At the DFT-HSE06 level, triclinic dichromium pentoxide (No. 2) shows a calculated band gap of 2.40 eV.

At the DFT-HSE06 level, rhombohedral PrUO4 (No. 166) (remark: 4f moments left out) shows a sizes of the largest moments within atomic spheres (U) of 0.87 μB.